DFT results

Task: estimate the r2SCAN molecular dynamics result for the recoil ejection of H from the surface of H/Si(111) at 1 ML on top Si sites, with an excess of 6.9 H per nm² (4.243 eV primary knock-on atom H in the topmost position, 1 H–Si bond to the slab, directed along the normal toward vacuum, 1.15 nm² cell, 0 K, one simulation).
Answer: magnetization integrated over the atomic spheres of the H at 1.94 fs 0.00 μ_B, magnetization integrated over the atomic spheres of the H at 4.16 fs 0.00 μ_B, magnetization integrated over the atomic spheres of the H at 7.02 fs 0.20 μ_B, magnetization integrated over the atomic spheres of the H at 11.61 fs 0.32 μ_B and magnetization integrated over the atomic spheres of the H at 20.76 fs 0.36 μ_B